{"formula": "4H-germanium", "case": "(0001) surface, 6.6 Å slab, dangling bonds saturated with H", "xc": "LDA", "remark": "doubtful: it includes the strain energy of another functional's geometry", "surface energy relative to the bulk and H2 molecules [J/m²]": 0.206}
{"formula": "zinc-blende SiGe", "sg": "F-43m", "case": "(110) surface, 11.8 Å slab, dangling bonds saturated with H", "xc": "optB88-vdW", "remark": "doubtful: it includes the strain energy of another functional's geometry", "surface energy relative to the bulk and H2 molecules [J/m²]": 0.267}
{"formula": "SnSi2Ge3", "sg": "P3m1", "case": "(11-20) surface, 4.0 Å film, hydrogen-capped", "xc": "PET-OMat-S (machine-learned potential)", "surface energy relative to the bulk and H2 molecules [J/m²]": 0.151}
{"formula": "3C-SiC", "sg": "F-43m", "case": "(110) surface, 9.2 Å film, hydrogen-capped", "xc": "WC", "remark": "doubtful: it includes the strain energy of another functional's geometry", "surface energy relative to the bulk and H2 molecules [J/m²]": -0.036}
{"formula": "cubic diamond (carbon)", "case": "(110) surface, 6.3 Å slab, dangling bonds saturated with H", "xc": "RPBE", "surface energy relative to the bulk and H2 molecules [J/m²]": -0.730}
{"formula": "diamond cubic Si", "sg": "Fd-3m", "case": "(001) surface, 4.1 Å film, hydrogen-capped", "xc": "PBE", "surface energy relative to the bulk and H2 molecules [J/m²]": 0.463}
{"formula": "orthorhombic GeSi3", "sg": "Cmcm", "case": "(001) surface, 7.8 Å slab, dangling bonds saturated with H", "xc": "PBE", "surface energy relative to the bulk and H2 molecules [J/m²]": 0.167}